Calculated properties

compound, space group, functional, result
Pd4Ag3Au4, "Immm, No. 71", r2SCAN meta-GGA, plasma energy ħω_p 5.50 eV; root mean square (RMS) electron velocity on the Fermi surface 7.53 ×10⁵ m/s; product of resistivity and mean free path 12.8 ×10⁻¹⁶ Ω m²; min. plasma freq. 4.61 eV; max. plasma freq. 6.55 eV; electrical resistivity times electron mean free path (ρ·λ) for transport along the best axis 9.12 ×10⁻¹⁶ Ω m²
ScNb2Fe9, R-3m, r2SCAN meta-GGA, scandium site moment -0.44 Bohr magnetons; niobium site moment -0.81 Bohr magnetons
Sc2PtAl, "P4/mmm, No. 123", r2SCAN meta-GGA, Im ε_inter at ħω = 0.5 eV 41; Im ε_inter at ħω = 0.75 eV 29; Im ε_inter at ħω = 1 eV 29; Im ε_inter at ħω = 1.25 eV 31; Im ε_inter at ħω = 1.5 eV 25; Im ε_inter at ħω = 2 eV 18
ε-niobium(III) nitride, "P63/mmc, No. 194", r2SCAN meta-GGA, occupation n_4d per Nb atom 3.5; normalized first moment of the occupied Nb 4d projected density of states about E_F -4.13 eV; occupation n_2p per N atom 4.1; normalized first moment of the occupied N 2p projected density of states about E_F -5.98 eV
LaZr3F15, "R3m, No. 160", r2SCAN meta-GGA, effective mass of electrons 18.00 mₑ
ScZr3In4, "P4/mmm, No. 123", r2SCAN meta-GGA, scandium site moment 0.43 Bohr magnetons
YCu9Sn2, "P4/mbm, No. 127", r2SCAN meta-GGA, DOS at E_F 0.21 per eV per atom
kesterite-type Ag2ZnGeS4, -, r2SCAN meta-GGA, occupation n_4p per Ge atom 2.1; occupation n_3p per S atom 4.9; S 3p-band center vs. VBM (occupied states) -3.10 eV